## Hg2Mg3S3Te2 (space group R3m)
HISS results
cell volume per atom: 27.4 Å³/atom

## Sr2AlO3H (space group I4mm)
DFT-r2SCAN results
cell volume per atom: 12.9 Å³/atom

## Pb$_3$Hg$_2$SeTe$_4$ (space group No. 166)
TM results
cell volume per atom: 30.1 Å³/atom

## ordered HgS$_{0.4}$Te$_{0.6}$ (space group No. 160)
DFT (LDA) results
cell volume per atom: 28.9 Å³/atom

## Mg$_2$Hg$_4$Se$_3$S$_3$ (space group No. 1)
PET-OMAD-S (machine-learned potential) results
cell volume per atom: 26.0 Å³/atom

## Na5Al2 (space group R-3m)
SevenNet-0 (machine-learned potential) results
cell volume per atom: 27.9 Å³/atom

## VGaRu$_2$ (space group No. 123)
DFT-r2SCAN results
cell volume per atom: 13.4 Å³/atom

## cubic double perovskite Sr$_2$AlTaO$_6$, at 8 GPa
DFT (LDA) results
cell volume per atom: 11.0 Å³/atom